{"formula": "Ru2NiCuAl4", "sg": "I4mm", "case": "(100) surface, 10.0 Å film", "xc": "DFT-HSE06", "calculated E_gap [eV]": 0.00}
{"formula": "YO2", "sg": "C2/m", "case": "(010) surface, 7.4 Å film", "xc": "DFT-HSE06", "calculated E_gap [eV]": 3.91}